First-principles data

| Compound | Space group | System | Functional | Result |
|---|---|---|---|---|
| ordered Cd0.5Zn0.5O | R3m | +3% uniaxial deformation along [0001] | DFT-PBE | energy relative to the unstrained cell 5.562 meV/atom; uniaxial stress, positive in tension 4.312 GPa |
| Hf3ZrO8 | Amm2 | +1.6% biaxial strain in the (100) plane, other dimensions held | DFT-PBEsol | energy relative to the unstrained cell 6.553 meV/atom; mean in-plane stress, positive in tension 6.146 GPa |
| SnSe2 | Ibam | +0.5% uniaxial deformation along [100] | PBE+D3(BJ) | energy relative to the unstrained cell 0.015 meV/atom; uniaxial stress, positive in tension 0.046 GPa |
| ordered Hg0.5Zn0.5S | P3m1 | ε_biax = +1% in the (11-20) plane | Stillinger-Weber (force field) | energy relative to the unstrained cell 1.705 meV/atom; mean in-plane stress, positive in tension 1.180 GPa |
| ordered Ba0.5Ca0.5TiO3 | P4mm | ε_biax = -1% in the (001) plane | MACE-MPA-0 (machine-learned potential) | energy relative to the unstrained cell 0.642 meV/atom; mean in-plane stress, positive in tension -0.570 GPa |
| SnZnPAs | I2_12_12_1 | ε_biax = -1% in the (001) plane | MACE-MPA-0 (machine-learned potential) | energy relative to the unstrained cell 1.248 meV/atom; mean in-plane stress, positive in tension -0.810 GPa |
| NbTa5N6 | P-6 | -1.2% uniaxial deformation along [11-20] | PET-OMAD-S (machine-learned potential) | energy relative to the unstrained cell 1.968 meV/atom; uniaxial stress, positive in tension -4.567 GPa |
| ordered Ge0.5Si2.5N4 | Pm | -1.5% uniaxial deformation along [010] | PET-OMAD-S (machine-learned potential) | energy relative to the unstrained cell 3.484 meV/atom; uniaxial stress, positive in tension -6.848 GPa |